First-principles data

Within SevenNet-l3i5 (machine-learned potential), YCu2Lu in Fm-3m is found to have an incompressibility of 73 GPa.

BaIn2 in P4/nmm was studied in PET-OMAD-S (machine-learned potential), where its incompressibility equals 27 GPa.